DFT results

According to WC, a titanium dopant on a tantalum site in TaVAl₆ in P4/mmm (1 of 4 replaced) has an electronic density of states near the Fermi level (within about 0.4 eV) of 0.282 states/eV per atom. At the DFT-r2SCAN level, a phosphorus dopant on a polonium site in Ba₂CuPoO₆ in Fm3̄m (1 of 4 replaced) shows an electronic density of states near the Fermi level (within about 0.4 eV) of 0.438 states/eV per atom. At the N12 level, MoAl₅ in P6₃22 shows an electronic density of states near the Fermi level (within about 0.4 eV) of 0.207 states/eV per atom. According to DFT-HSE06, a neutral Zn-on-Cu antisite (6-fold site) in Cu5ZnO8 in F-43m (28-atom cell) has an electronic density of states near the Fermi level (within about 0.4 eV) of 0.054 states/eV per atom, a spin polarization near E_F of -84.81 %, a total spin magnetic moment of the cell of 17 Bohr magnetons and a highest spin magnetic moment among all atomic sites of 1.094 Bohr magnetons. At the DFT (LDA) level, 1T'-TaTe₂ in C2/m (remark: doubtful: a reported test of magnetic order or of stability may not show what is said of it) shows an electronic density of states near the Fermi level (within about 0.4 eV) of 0.412 states/eV per atom. According to DFT (LDA), Zr2Ti2CuAg in Pm has an electronic density of states near the Fermi level (within about 0.4 eV) of 0.904 states/eV per atom. According to SOGGA11, Ni₇Ge in Fm3̄m has an electronic density of states near the Fermi level (within about 0.4 eV) of 1.492 states/eV per atom, a spin polarization near E_F of -38.70 % and a highest spin magnetic moment among all atomic sites of 0.591 Bohr magnetons. At the DFT-HSE06 level, MnRu₂RhGa₂ in C2/m (remark: not the ground state) shows an electronic density of states near the Fermi level (within about 0.4 eV) of 0.339 states/eV per atom, a spin polarization near E_F of 28.38 % and a highest spin magnetic moment among all atomic sites of 4.055 Bohr magnetons.